{"formula": "Ga3AlNP3", "sg": "Pmm2", "xc": "HSE06 hybrid DFT", "bulk elastic modulus [GPa]": 104}
{"formula": "MoSrF₆", "sg": "P312", "case": "biaxial ε∥ = +1.6%, (112̄0) plane", "xc": "r2SCAN meta-GGA", "remark": "doubtful: the cells may differ in a second way, such as a distortion that only some of them made, so their differences needn't come from the stated change", "softest optical mode frequency at q = 0 (negative if unstable) [cm⁻¹]": 41.92}